Simulation summary

When Sc-doped Σ7 (21-30)[0001] symmetric tilt grain boundary of hcp Ru (segregation site: most compressed Ru, boundary area per solute atom = 0.61 nm²) is calculated with DFT (r2SCAN) (remark: this method missed its lab check), the ΔE_seg (bulk Ru substitutional reference, negative = exothermic segregation) is -0.43 eV.